First-principles data

* Sc$_3$BC$_3$ [Cmcm]: r²SCAN average Bader volume of Sc 9.8 Å³, average Bader volume of B 4.7 Å³, average Bader volume of C 17.3 Å³
* ordered Mg$_{0.8}$Zn$_{0.2}$In [P-1]: r²SCAN average Bader volume of Mg 8.1 Å³, average Bader volume of Zn 24.5 Å³, average Bader volume of In 33.1 Å³
* Mn$_2$CeSi$_2$ [I4/mmm]: r²SCAN average Bader volume of Ce 20.3 Å³, average Bader volume of Mn 13.9 Å³, average Bader volume of Si 20.4 Å³
* SnPt$_3$Sc$_2$ [P-3m1]: r²SCAN average Bader volume of Sc 9.9 Å³, average Bader volume of Pt 23.2 Å³, average Bader volume of Sn 17.5 Å³